Simulation summary

DFT-r2SCAN predicts that the (11-1) CuInSeS surface in Cc (terminated by Cu over Se, from the bulk band edges) has a valence band maximum below the vacuum level of 5.16 eV.
DFT-HSE06 gives the (101) surface of chalcopyrite ZnGeAs2 in I-42d (ending in half a plane of As over Zn, As and Ge, from the bulk band edges) a valence band maximum below the vacuum level of 4.82 eV.
r²SCAN+rVV10 gives the (001) FeTe surface in Cmme (terminated by Te over 2 Fe, from the bulk band edges) a valence band maximum below the vacuum level of 4.57 eV.
DFT-HSE06 gives the (010) surface of KBaFeO3 in Cmce (ending in K over O, from the bulk band edges) a valence band maximum below the vacuum level of 3.97 eV.